First-principles data

rutile GeO2 (P42/mnm) with Ce on 4.17% of the Ge sites (1.5×10²¹ cm⁻³), periodic array of neutral dopants, at the undoped r2SCAN lattice, site symmetry mmm, no spin-orbit coupling; HSE06 on r2SCAN geometries (remark: not checked against measurements; another form is close in energy, and other methods may prefer it); mean energy of the Ce f level in the conduction band (above the valence band edge): 4.72 eV; bottom of the Ce f level in the conduction band (above the valence band edge): 4.45 eV; top of the Ce f level in the conduction band (above the valence band edge): 5.04 eV; filling of the Ce f level in the conduction band: 0.0 %; share on Ce of the Ce f level in the conduction band: 94 %